First-principles data

[r2SCAN+rVV10] polar orthorhombic (Pca21) ZrO2 with N on 3.12% of the anion sites and Cl on 3.12% of the anion sites, stress-free, Zr32O60N2Cl2 cell, lowest unconstrained path found for polarization reversal in 32 formula units: transition-state cell volume normalised by the number of cation sites = 34.29 Å3, computed energy gap (at the transition state) = 3.88 eV
[B3LYP-D4/C-PCM] the second transition state in the aqueous cleavage of the Si-Si bond of Si(SiH3)(OH)2-SiH3 (a cluster model of silicon) by water, 1 further explicit water, in pure water, associative path; at this point: Si-Si breaks and H transfer: distance between the central Si and the leaving Si = 3.178 Å, imaginary-mode frequency νi (magnitude) = 126 1/cm
[r2SCAN+rVV10//rev-vdW-DF2] Mo((CH3)3CN)2Cl2 adsorbed on Mo(110) precovered with 2.3 (CH3)3CN per nm², 1.75 nm² of surface per periodic cell (remark: the same calculation in rev-vdW-DF2 missed its lab check on clean surfaces; it may split as it lands; an adsorbed state may be short-lived): change in adsorbate binding energy from the clean surface (positive = weakened, negative = strengthened) = 1.98 eV
[HSE06 ΔSCF on r2SCAN geometries] diamond cubic silicon in Fd-3m, gold–tellurium defect pair (Au_Si–Te_Si), charge -1, atom: Te with 3 Si at 2.57 Å and 1 Au at 2.71 Å, part of the defect (remark: such values missed their lab check, which had only other elements; one k-point can split like atoms by about 0.3 eV): Te 3d core-level shift with respect to Te_Si in the +2 charge state = -1.41 eV
[r2SCAN on HSE06 geometries] ordered Hf0.5Zr0.5O2 in Pc, carbon–carbon defect pair (C_O–C_O), polar orthorhombic phase, Hf and Zr in alternate (001) planes, charge +1, spin 1/2, on the O site with 2 Hf and 2 Zr at a mean 2.19 Å and the O site with 2 Hf and 2 Zr at a mean 2.19 Å, about C1 symmetry, nucleus: Zr with 5 O at 2.04 to 2.25 Å and 2 C at 2.24 to 2.27 Å, 2.24 Å from the atom with the most spin (remark: this charge is never the stable one): net spin within the atom's Voronoi cell = 0.144 electrons
[HSE06 on r2SCAN geometries] non-crystalline In–Ga–Zn oxide with [In]:[Ga]:[Zn] = 1:3:6, O atom (neighbours Zn at 1.97 Å (which has 4 O), Zn at 1.98 Å (3 O), Zn at 2.03 Å (4 O), In at 2.14 Å (3 O); 3.14 Å from the defect) at an O vacancy holding one H (charge 0; as H on metal; the missing O was bonded to 4 Zn; nearest metals Zn at 1.8 Å, Zn at 2.2 Å, Zn at 2.8 Å, Zn at 2.9 Å and In at 3.4 Å) (remark: not checked against measurements; a learned potential made the glass; it may ionize in a larger cell; this form is never the stable one in HSE06): isotropic ¹⁷O hyperfine constant a_iso = -133 MHz, principal ¹⁷O hyperfine coupling constant of smallest magnitude = -116 MHz, intermediate-magnitude principal value of the ¹⁷O hyperfine tensor = -117 MHz, principal ¹⁷O hyperfine coupling constant of largest magnitude = -167 MHz
[HSE06 ΔSCF] SiO2 layer on the 4H-SiC(11-20) surface, Si atom (bonded to 3 O at 1.60 to 1.85 Å and 1 C at 1.88 Å; 2.5 Å from the defect's centre; 1.0 Å into the amorphous SiO2 from the interface) at an O vacancy (charge +2; 1.7 Å into the amorphous SiO2 from the interface) in a stack (remark: atoms' shifts narrowly missed their lab check; one small model of the interface; a bond of the stack has broken; the frozen core made Si's shifts 12% too large in test molecules): Si 2p core-level shift relative to the same atom in the defect-free structure = 1.91 eV
[rev-vdW-DF2] clean TiN(100) surface, ordered monolayer of the alcohol C18H38O (R-OH → RO* + ½ H2, R = octadecyl), 3.74 molecules/nm², 1 per cell: number of gauche defects in the chains = 0 per cell, ⟨N_bonds⟩ (molecule–surface) = 1 per molecule, d(O_mol–Ti_surf) = 1.84 Å
[RPBE//r2SCAN+rVV10] (0001) surface of α-Al2O3, hydroxylated with 15.3 bridging OH per nm², reaction O-H* + ZrBr4 → O-ZrBr3* + HBr (first ligand exchange), calculated in a cell of 1.37 square nanometers (remark: not checked against measurements): energy change on reactant adsorption (adsorbed minus separated) = -0.59 eV, energy of reaction ΔEr (reactants and products both separated) = -0.06 eV, reaction energy at the best site found, after byproduct desorption and relative to the separated reactants = -0.49 eV
[DD-PBE0 on r2SCAN geometries] interstitial Mo in amorphous Y2O3, +2 charge state, Fermi level at the middle of the gap, averaged over supercells using the most stable site in each (remark: not checked against measurements; a learned potential made the glass; an electronic state is unsure; the glass settled further in some cells): solution energy relative to an isolated Mo atom = -4.34 eV
[ωB97X-D3(BJ)] Hf(CH3)F3···In(CH3)2F product complex formed by gas-phase ligand exchange between HfF4 and In(CH3)3, in the singlet electronic state: S − S(separated reactants) at 298 K and 1 bar = -150.2 J/(mol K), length of the extra fluorine-indium bond connecting the two reaction partners = 2.20 Å, Mayer bond index of the additional F–In bond joining the two reactants = 0.27, q_Hirshfeld (first reactant fragment) = -0.27 e
[transition-state theory on HSE06-D3(BJ)//r2SCAN+rVV10] GaN(0001), with three F for every four top Ga atoms, ligand transfer F* + Hhfac → hfac* + HF, which hands hfac to a top Ga atom (originally bonded to 3 N and 3 F), 1.40 nm² cell (remark: r2SCAN+rVV10 missed its lab check on barriers; a higher saddle may lie on the way; other bonds change too; the polar slab has an unscreened field; the products lie above the transition state): log10 of the rate coefficient in s⁻¹ for crossing the activation barrier from the adsorbed state, 150 °C = 8.7, log10 of the rate coefficient in s⁻¹ for crossing the activation barrier from the adsorbed state, 250 °C = 9.4, log10 of the rate coefficient in s⁻¹ for crossing the activation barrier from the adsorbed state, 350 °C = 9.9
[ωB97M-V/SMD//B3LYP-D4] aqueous cleavage of the Ge-Ge bond of Ge(OGeH3)2(GeH3)-GeH3 (a cluster model of germanium under its native oxide) by HF, explicit solvation by 3 further H2O, 1 mol dm⁻³ etchant, by an associative mechanism (remark: this method missed its lab check; no saddle was found, so a constrained structure stands in for it): free energy of the Ge–Ge cleavage transition state TS2 at 25 °C relative to the reactants at infinite separation = 123.8 kJ mol⁻¹
[transition-state theory on r2SCAN+rVV10 with PBEsol's prefactor] Zn/Pd(111) (single adatom, B step, triangular microfacet) (remark: this method missed its lab check on barriers; the slab's magnetism may be an artefact): hop frequency per pathway for crossing the descending step at 25 °C = 82000 s⁻¹, hop frequency per pathway for crossing the descending step at 100 °C = 2.7e+06 s⁻¹, hop frequency per pathway for crossing the descending step at 250 °C = 1.4e+08 s⁻¹, hop frequency per pathway for crossing the descending step at 400 °C = 1.3e+09 s⁻¹
[r2SCAN ΔSCF on r2SCAN+rVV10 geometries] pristine Cu(100), surface Cu atom (bonded to 8 Cu, and to Cl of the adsorbate; 0.1 Å above the adsorbate-free surface's top heavy atom; one of 3 alike) beside reacted HCl (split into Cl (on Cu) and H (on Cu)), adsorbate coverage of 0.99 per nm² (remark: other products may be lower): BE(Cu 2p3/2) relative to the Fermi edge with single-line experimental calibration = 932.49 eV, XPS chemical shift of Cu 2p3/2 from the substrate component = -0.31 eV, initial-state part of BE(Cu 2p3/2) − BE(substrate Cu 2p3/2) = -0.59 eV, Cu 2p3/2 final-state shift vs. the substrate line = 0.28 eV
[r²SCAN] 4H-SiC in P63mc, B on Si's site next to Sc on Si's site, 4H polytype, charge -1, Cs symmetry, local vibrational mode: the 2nd highest of 4, mostly of atoms other than the defect's B, in a phonon gap (remark: its lab check passed, but had no case like this): vibrational frequency in the harmonic approximation = 704 1/cm
[HSE06 on r2SCAN+rVV10 geometries] antipolar Pbca-HfO2 with 12.5% of the host cations replaced by yttrium and 3.12% of the oxygen sites left vacant to compensate, -2% biaxial strain relative to the polar phase's (111) plane, lowest-energy orientation for this phase, one Hf28Y4O62 SQS cell (remark: not checked against measurements): computed energy gap (counting any defect levels) = 5.68 eV
[r²SCAN] w-aluminum nitride, germanium–hafnium defect pair (Ge_Al–Hf_Al), net charge 0 e (remark: such values missed their lab check): initial-state contribution to the N 1s XPS binding-energy shift from the pristine crystal, averaged over 2 atoms 4.2 Å from the defect centre = -0.59 eV, defect-induced change in the 1s binding energy of one nitrogen atom 5.7 Å from the center of the defect (initial-state model, relative to the perfect crystal) = -0.28 eV
[rev-vdW-DF2] pristine Ag(111), ordered monolayer of the carboxylic acid C12H24O2 (R-COOH → RCOO* + ½ H2, R = undecyl), 3.97 molecules/nm², 2 per cell (remark: this kind of calculation missed its lab check): monolayer thickness (top atom of the uncoated surface to top atom of the molecules, excluding H) = 12.3 Å
[PBE0-D3(BJ)//ωB97X-D3(BJ)] gas-phase dissociative ionization e⁻ + TiPh(OMe)3 → Ti(OMe)3⁺ + Ph + 2 e⁻ (remark: not checked against measurements): thermodynamic energy threshold E_thr at 0 K = 9.40 eV
[r2SCAN ΔSCF on r2SCAN+rVV10 geometries] pristine Ir(111), Cl atom (bonded to W, and to Ir of the surface; Cl-W 2.55 Å, Cl-surface Ir 2.40 Å; one of 2 alike) of intact adsorbed WCl5, adsorbate coverage of 0.98 per nm² (remark: not checked against measurements): Cl 2p3/2 binding energy shift relative to Cl bonded to H in gas-phase HCl (work function of the adsorbate-free surface added) = -3.74 eV, Cl 2p3/2 BE shift, initial-state part (adsorbate-free surface WF added, reference: Cl bonded to H in gas-phase HCl) = 0.65 eV, electronic relaxation part of the work-function-corrected chlorine 2p3/2 XPS shift vs. Cl attached to H in HCl vapour (Φ of the adsorbate-free surface added) = -4.39 eV
[r2SCAN with a full core hole] amorphous Ga-Zn oxide (Ga:Zn = 1:5), O atom (of a hydroxyl; neighbours Zn at 2.01 Å (which has 4 O), Zn at 2.06 Å (4 O), Zn at 2.10 Å (4 O); H at 0.968 Å; 0.97 Å from the defect) at interstitial H (charge +1; as a hydroxyl; nearest metals Zn at 2.6 Å, Zn at 2.6 Å, Zn at 2.7 Å, Zn at 3.1 Å and Ga at 3.4 Å), 1 eV broadening, energy scale calibrated to ZnO's measured peak (remark: such values missed their lab check; a learned potential made the glass; includes a lasting rearrangement of the glass): E_onset (O K-edge, σ = 0.25 Mb) = 533.69 eV, centroid energy of the O K-edge absorption spectrum between 528 and 548 eV = 539.58 eV, 1st peak energy in O K-XANES (of 3 peaks) = 535.7 eV, hν at the 2nd of 3 O K-edge absorption maxima = 538.8 eV, E_peak (O K-edge absorption, peak 3 of 3) = 544.4 eV
[r²SCAN] non-crystalline In–Ga–Zn oxide with [In]:[Ga]:[Zn] = 1:2:1, In atom (bonded to 6 O at 2.04 to 2.37 Å), non-defective cell, melt-quench realization 8 (remark: such values missed their lab check, which had only other elements; a learned potential made the glass): ¹¹⁵In C_Q = -353 MHz, EFG tensor asymmetry = 0.70
[r²SCAN] low-density non-crystalline InGaZnO4 (mass density 5.53 g/cm³), O atom (neighbours Ga at 2.01 Å (which has 5 O), In at 2.15 Å (7 O), In at 2.16 Å (5 O), In at 2.49 Å (4 O); 4.29 Å from the defect) at an O vacancy holding one H (charge 0; as H on metal; the missing O was bonded to 1 In, 1 Ga and 1 Zn; nearest metals Ga at 1.7 Å, Zn at 2.2 Å, In at 2.3 Å, Ga at 2.8 Å and Ga at 3.3 Å) (remark: a learned potential made the glass; it may ionize in a larger cell; this form is never the stable one in HSE06): s-orbital spin population in the atom's PAW sphere = 0.009 electrons, on-site p spin magnetisation within the PAW radius = 0.034 electrons
[HSE06-D3(BJ)] (101)-oriented alpha-cristobalite SiO2 with 4.9 Q3 Si-OH surface sites per nm², band of the O-H stretch of OH bonded to Si (one mode per cell) at the reacting site after the step O-SiMe3* + SiCl4 → O-SiCl3* + SiMe3Cl (earlier: SiMe3(NMe2) binds at O-H and loses NMe2 as HNMe2), cell covering 1.6 square nanometres (remark: not checked against measurements; the product may have lower forms): integrated IR absorption intensity per cell, polarised along the surface normal = 48 km/mol
[rev-vdW-DF2] AlH3(N(CH3)3) adsorbed on Al-terminated Al3Ti(110) precovered with 3.6 CH3CH(CH3)O per nm², 1.4 nm² cell (remark: the layer rearranges into a higher form than its reference, and a lower one may exist): longest Al-H bond length in the adsorbate = 1.85 Å
[DD-RSH-CAM] ordered Mg0.125Zn0.875Se in F-43m, substitutional platinum on the magnesium site (Pt_Mg), ordered alloy: 300 K emission peak width (FWHM) for capture of a VBM hole by the -1 charge state = 0.28 eV
[PW6B95-D3(BJ)//ωB97X-D3(BJ)] gas-phase abstraction Pt(CH3)2(cod) + NH2 → Pt(cyclo[CH2CH2CHCHCH2CHCHCH])(CH3)2 + NH3, cod: 1,5-cyclooctadiene (remark: the same calculation in ωB97M-V missed its lab check on activation energies): enthalpy barrier at 298 K with respect to the free reactants on the doublet potential energy surface = 6.2 kJ mol⁻¹
[HSE06 on r2SCAN geometries] amorphous oxide of In and Ga in the atomic ratio 1:2, Ga atom (bonded to 5 O; to 4 O without the defect; 3.45 Å from the defect) at an O vacancy holding two H (charge +2; as one H on metal and a hydroxyl; the missing O was bonded to 2 In and 1 Ga; nearest metals Ga at 1.9 Å, In at 2.3 Å, In at 2.4 Å, In at 3.4 Å and Ga at 3.5 Å) (remark: such values missed their lab check; a learned potential made the glass; includes a lasting rearrangement of the glass): ⁷¹Ga quadrupolar coupling constant C_Q = -12.5 MHz
[PBE0-D3(BJ)//ωB97X-D3(BJ)] gas-phase dissociative ionization e⁻ + WOCl4(py) → WOCl4 + pyridine⁺ + 2 e⁻, py: pyridine (remark: not checked against measurements): thermodynamic energy threshold E_thr at 0 K = 9.95 eV
[LDA] bilayer of GaSe-type Ga2SSe (Se-Ga-Ga-S from the bottom) on GaSe sliding from AbbA BccB to AbbA CaaC stacking, sites labeled bottom to top, uppercase for anions and lowercase for cations, strained to the same lattice parameter (remark: not checked against measurements; the LDA lacks long-range dispersion): interlayer binding energy (in AbbA CaaC stacking) = 8.88 meV/Å²
[ωB97M-V/SMD//B3LYP-D4 with no outer waters] [Au(C3H4N2)2]⁺ in aqueous solution, linear, singlet, ligand bound by 2 ring N, protonated at ring N ×2; ligand, in any protonation state: pyrazole: energy of the highest occupied molecular orbital = -9.847 eV, energy of the lowest unoccupied molecular orbital (which may be diffuse) = 1.059 eV, ΔG_solv (implicit solvent) = -205.4 kJ mol⁻¹, total dipole moment (COM origin) = 3.02 D